{"compound": "clean p(2×2)-reconstructed Ge(100) surface with asymmetric (buckled) dimers after uptake of 4.7 I atoms/nm²", "system": "reaction 1/2 I2(g) → I(surface), 1.28 nm² supercell", "method": "HSE06//r²SCAN+rVV10", "remark": "r2SCAN+rVV10 missed its lab check on metals", "average ΔE of reaction over the coverage range from zero to the present coverage [eV]": -1.41, "coverage-averaged reaction energy, 3.1 nm⁻² → this coverage [eV]": -1.30}
{"compound": "cubic SrTiO3", "system": "vanadium substituting for Ti", "method": "hybrid DFT (HSE06)", "remark": "less sure for a partly filled d or f shell; the host's gap is unsure; this method missed its lab check", "(+/0) charge transition level above the VBM [eV]": 1.73, "(+/0) charge transition level below the CBM [eV]": 1.60, "(0/-) charge transition level above the VBM [eV]": 2.44, "(0/-) charge transition level below the CBM [eV]": 0.89}
{"compound": "an intermediate of the gas-phase ligand exchange AlH(CH3CH(CH3)O)(CH3) + BH3 → AlH2(CH3CH(CH3)O) + BH2CH3", "system": "singlet, with both the old and the new bonds", "method": "PBE0-D3(BJ)//ωB97X-D3(BJ)", "remark": "not checked against measurements", "H − H(separated reactants) at 298 K [kJ mol⁻¹]": -138.5}
{"compound": "decomposition of SiH4* to SiH3* + H* on Ni/Si-terminated NiSi(111) preloaded with 1.9 (EtCp)/nm²", "system": "supercell area of 1.54 nm²", "method": "rev-vdW-DF2", "remark": "the saddle has no imaginary mode on a rigid slab", "dTS(Si-H), breaking bond [Å]": 1.60, "Bader charge on the adsorbate in the transition state (net) [e]": -0.02, "zero-point energy contribution to the forward activation barrier [eV]": -0.01}
{"compound": "InGaZnO4 (amorphous)", "system": "O atom (bonded to 1 In, 2 Ga and 1 Zn; to 3 In and 1 Ga without the defect; 1.86 Å from the defect) at an O vacancy with one H 3.4 Å away (charge -1; as H on metal; the missing O was bonded to 3 In and 1 Ga; the metals nearest to the vacant site are Ga at 1.5 Å, Zn at 1.9 Å, Ga at 2.2 Å, Zn at 3.2 Å and Ga at 3.3 Å)", "method": "HSE06 on r²SCAN geometries", "remark": "such values missed their lab check; a learned potential made the glass; metals trap two of the electrons, and in HSE06 such forms are almost never as stable as charge +1", "¹⁷O quadrupole coupling constant (C_Q) [MHz]": 4.26}
{"compound": "θ-Al2O3", "space_group": "#12", "system": "vacancy-N pair (v_O–N_O), ground-state configuration along the migration path", "method": "hybrid DFT (HSE06)", "remark": "a rival form or path lies close; not checked against measurements", "lowest principal value of the elastic dipole tensor for q = -1, EF = E_VBM (positive = expansive) [eV]": -2.1, "median eigenvalue of Pij for q = -1 and EF = Ev (positive = lattice expansion) [eV]": 2.0, "P_max(q = -1, EF = E_VBM), largest eigenvalue of the elastic dipole tensor (positive = expansion) [eV]": 5.3}
{"compound": "amorphous indium-gallium oxide (1:5 In:Ga)", "system": "Ga atom (bonded to 5 O at 1.84 to 2.10 Å), defect-free quenched configuration #6", "method": "LAK on r²SCAN geometries", "remark": "such values missed their lab check; a learned potential made the glass", "C_Q(⁷¹Ga) [MHz]": -14.5}
{"compound": "the gas-phase dissociative ionization e⁻ + AlMe2(hmds) → AlMe(hmds) + CH3⁺ + 2 e⁻", "system": "hmds: bis(trimethylsilyl)amido", "method": "PBE0-D3(BJ)//ωB97X-D3(BJ)", "remark": "not checked against measurements", "thermochemical reaction threshold ΔE(0 K) [eV]": 13.46}
{"compound": "amorphous indium-gallium oxide (3:1 In:Ga)", "system": "In atom (bonded to 6 O; 3.59 Å from the defect) at an O vacancy holding one H (charge -1; as H on metal; the missing O was bonded to 3 In and 1 Ga; nearest metals In at 2.1 Å, In at 2.2 Å, Ga at 2.5 Å, In at 2.7 Å and In at 3.6 Å)", "method": "HSE06 on r²SCAN geometries", "remark": "such values missed their lab check, which had only other elements; a learned potential made the glass; it may ionize in a larger cell; metals trap two of the electrons, and in HSE06 such forms are almost never as stable as charge +1", "quadrupole coupling constant C_Q of ¹¹⁵In [MHz]": 196}
{"compound": "reaction Pt(CH3)2(CO)2* → Pt(CH3)(CO)2* + CH3* on Si-terminated PtSi(011) (axes b < a < c) precovered with 17.7 Pt per nm²", "system": "supercell area of 1.58 nm²", "method": "RPBE//rev-vdW-DF2", "remark": "the clean surface's value is doubtful", "ETS(covered) − ETS(clean), both relative to the gas phase [eV]": -0.49}
{"compound": "monoclinic HfO2", "space_group": "P21/c", "system": "interstitial C, neutral, 1e20 defects/cm³, averaged over directions", "method": "r²SCAN + T-matrix and Boltzmann transport", "remark": "this method missed its lab check; the host's anharmonic force constants fit less well than usual; its structure depends on the supercell's size", "phonon thermal conductivity degradation (T = 300 K) [%]": 13, "extra thermal resistivity at T = 300 K [m K/kW]": 11}
{"compound": "AlN", "space_group": "F-43m", "system": "in shear on (111) along [1-10], other stresses relaxed", "method": "DFT (r2SCAN)", "G (small strain) [GPa]": 93}